Task: estimate the HSE06 result for a neutral La vacancy (7-fold site) in La3SbO7 (Cmcm) (44-atom cell, from the pure elements).
Answer: defect formation energy 14.6 eV

Q: What does r2SCAN+SOC give for tetragonal MgZr2Pt2 (P4/mbm, tetragonal)?
A: The DOS near EF (about ±0.4 eV) is 0.601 states/eV per atom.

Q: What does r²SCAN give for a neutral In-on-Sc antisite (10-fold site) in Sc4In2O (I4/mmm) (35-atom cell)?
A: The maximum atomic displacement in the host lattice is 0.403 Å.

Task: estimate the LDA result for tetragonal ScMnGe (I4/mmm, tetragonal).
Answer: net magnetization 0.5 μB/atom

Q: What does r²SCAN give for the point defect P_i (q = 0) in tetragonal Y2RuNi3P4 (P-4m2, tetragonal) (30-atom cell)?
A: The DOS near EF (about ±0.4 eV) is 0.407 states/eV per atom.

Task: estimate the PBEsol result for In7GaAl2P6As4 (C2) (remark: doubtful: it relaxed to a cell whose proportions differ from the given one's by over 8%).
Answer: V/N 25 Å³ per atom

Q: What does HSE06 give for trigonal InAl3As2Sb2 (P3m1, trigonal)?
A: The E_form is -0.3 eV/atom.

Q: What does HSE06 give for the point defect V_Ti (q = 0) in cubic Sr2TiTaO6 (Fm-3m, cubic) (40-atom cell, from the pure elements) (remark: doubtful: it includes the strain energy of another functional's geometry)?
A: The defect formation energy is 3.8 eV.

Q: What does TASK give for the point defect P_O in rhombohedral Li8IrO6 (R-3, rhombohedral) (16.7% P)?
A: The DOS near EF (about ±0.4 eV) is 0.098 states/eV per atom, the spin polarisation of the electronic states near the Fermi level is -14.76 %, the total magnetic moment per cell is 2 Bohr magnetons and the largest local spin magnetic moment μ_spin is 0.616 Bohr magnetons.

Task: estimate the PBEsol+DMFT result for the (110) surface plane of tetragonal Fe4Pt5 (I4/mmm, tetragonal) (11.4 Å film).
Answer: long-time d-shell moment in the paramagnet (maximum over sites) 2.963 Bohr magnetons and maximum instantaneous local moment of a d shell 3.067 Bohr magnetons

Task: estimate the r²SCAN result for Li substituting for Cu (site 1 of 2) in NiCu6Zn (P4/mmm) (1 in 24).
Answer: ΔE_sub 0.0 eV

Q: What does r²SCAN give for the point defect Cl_i (q = 0) in tetragonal Cs2SnCl4Br2 (I4/mmm, tetragonal) (36-atom cell)?
A: The total magnetic moment per cell is 1 Bohr magnetons and the largest local spin magnetic moment μ_spin is 0.518 Bohr magnetons.